We ran HISS on Bi2Ir (C2/m, No. 12) and found that its calculated VBM–CBM gap is 0.00 eV. Experiment gives Bi2Ir (phase not stated) a band gap of 0 eV (a metal, no gap).

We ran B1WC on Pb4SeTe2S (Cmmm) and found that its calculated VBM–CBM gap is 0.66 eV.